When rhombohedral Zn₂GaAl (space group R3̄m) is calculated with r2SCAN+rVV10, the formation energy from the elements is 0.1 eV atom⁻¹.